According to RPBE, the Cu7Au (111) surface (space group Fm-3m) has a RPBE-calculated hydrogen adsorption energy ΔE_H* of -0.20 eV, a *OH adsorption energy ΔE from RPBE of 0.26 eV and a difference in adsorption energy (H minus OH) calculated with the RPBE functional of -0.47 eV.
At the RPBE level, the inverse Heusler Fe2CoSi (110) surface shows a RPBE-calculated hydrogen adsorption energy ΔE_H* of -0.67 eV, a *CH3 adsorption energy ΔE from RPBE of 0.50 eV and a difference in adsorption energy (H minus CH3) calculated with the RPBE functional of -1.18 eV.
According to RPBE, the UNi4Cu (111) surface (space group F-43m) has a RPBE-calculated hydrogen adsorption energy ΔE_H* of -0.59 eV, a *CH3 adsorption energy ΔE from RPBE of 0.43 eV and a difference in adsorption energy (H minus CH3) calculated with the RPBE functional of -1.02 eV.
At the RPBE level, the (110) surface of Bi3FeO6 (space group Cmc21) (remark: relaxed again to a volume 9% larger than its try's) shows a RPBE-calculated hydrogen adsorption energy ΔE_H* of -0.18 eV.
At the RPBE level, the Cu2SnSeS2 (001) surface (space group Cc) (remark: relaxed again to a volume 9% larger than its try's) shows a RPBE-calculated hydrogen adsorption energy ΔE_H* of -0.23 eV.
According to RPBE, Nb2Mo (space group I4/mmm) has a RPBE-calculated hydrogen adsorption energy ΔE_H* of -0.73 eV and a difference in adsorption energy (H minus OH) calculated with the RPBE functional of 0.55 eV.
At the RPBE level, the Hf3TaN (100) surface (space group Pm-3m) shows a RPBE-calculated hydrogen adsorption energy ΔE_H* of -0.78 eV.
At the RPBE level, the Zr2AlN (10-10) surface (space group P63/mmc) shows a RPBE-calculated hydrogen adsorption energy ΔE_H* of -0.762 eV.